BEEF-vdW predicts that the (110) facet of tetragonal Sc₂SbTe (P4/mmm) (14.5 Å thick film) has a vacuum work function of 3.79 eV.
LDA gives the (112̄0) facet of rhombohedral PtNi₃ (R3̄m) (7.8 Å thick film) a vacuum work function of 4.74 eV.
r²SCAN gives the (100) facet of orthorhombic HfAu₄Ga (Cmmm) (7.3 Å thick film) a vacuum work function of 4.77 eV.
r²SCAN predicts that the (100) surface of AgCu7 (I4/mmm) (3.7 Å film) has a vacuum work function of 4.56 eV.
HISS predicts that the (112̄0) facet of rhombohedral MgHf₂C (R3m) (9.8 Å thick film) has a vacuum work function of 3.36 eV.
HISS predicts that the (0001) surface of Ca2RuZn6 (P-3m1) (5.8 Å film) has a vacuum work function of 3.70 eV.
HSE gives the (101̄0) facet of hexagonal Nb₂NiAl₃ (P6₃/mmc) (13.3 Å thick film) a vacuum work function of 4.14 eV.
GGA-PBEsol gives the (110) facet of fcc nickel (12.2 Å thick film) a vacuum work function of 4.64 eV. Experiment gives it a work function of 5.04 eV (fcc, single crystal, (110) face, photoemission).
r²SCAN gives a neutral Zr-on-Te antisite defect (next to 2 Ti and 1 Zr) in a sheet of Zr₂TiTe₆ (27-atom host supercell) (remark: doubtful) a vacuum work function of 4.81 eV.
HSEsol predicts that the (100) facet of monoclinic Hf₅CN₄ (C2/m) (4.6 Å thick film) has a vacuum work function of 4.41 eV.
HSE gives a (001) film of ScTiSi (thickness: approx. 7 Å, indexing: ordered cell) a vacuum work function of 3.08 eV.
GGA-PBEsol predicts that the (110) facet of monoclinic TaAu₅ (C2/m) (11.1 Å thick film) has a vacuum work function of 5.06 eV.
r2SCAN+SOC gives the (001) surface of Mg2Pd4Sn3 (C2/m) (9.1 Å film) a vacuum work function of 4.79 eV.
GGA-PBEsol predicts that the (101) facet of tetragonal IrNiSn₄ (P4/mmm) (7.2 Å thick film) has a vacuum work function of 4.25 eV.
r2SCAN+SOC gives the (112̄0) facet of trigonal ordered Zr₀.₇₅Ti₀.₂₅As (P3m1) (3.7 Å thick film) a vacuum work function of 4.61 eV.
PBEsol+D3 gives substitutional Sr on the La site in a sheet of LaTlI (1-in-8 replacement) (remark: doubtful) a vacuum work function of 4.16 eV.